Simulation summary

Q: What does PBEsol give for the (110) surface plane of fluorite-type In₂Pt (4.5 Å film)?
A: The work function is 4.34 eV.